Computed values

formula & case & theory & Wiberg bond index of the B–O bond to the leaving group & central B atomic charge (IAO) [e] & intrinsic atomic orbital (IAO) charge of the departing oxygen [e] \\
\hline
third transition state in the aqueous cleavage of the B-O bond of B(OH)2-OSi(OH)3 (a cluster model of borosilicate glass) by HF & 4 further explicit waters, etchant at 1 mol/L, associative path; at this point: B-O breaks & ωB97M-V/SMD//B3LYP-D4 & 0.31 & 0.99 & -0.83 \\
second transition state in the aqueous cleavage of the B-O bond of B(OH)F-OSi(OH)3 (a cluster model of borosilicate glass) by H3PO4 with H3O⁺ & 3 further explicit waters, etchant at 1 mol/L, its parts already together, associative path; at this point: B-O breaks and H transfer & ωB97M-V/SMD//B3LYP-D4 & 0.17 & 1.03 & -0.87 \\
the first intermediate in the aqueous cleavage of the B-O bond of B(OH)2-OSi(OH)3 (a cluster model of borosilicate glass) by water & 4 further explicit waters, in pure water, associative path; at this point: adduct & ωB97M-V/SMD//B3LYP-D4 & 0.83 & 0.89 & -0.89 \\
second intermediate in the aqueous cleavage of the B-O bond of B(OH)2-OPO(OH)2 (a cluster model of borophosphosilicate glass) by H3PO4 & 3 further explicit waters, etchant at 1 mol/L, associative path; at this point: adduct & ωB97M-V/SMD//B3LYP-D4 & 0.67 & 0.89 & -0.86 \\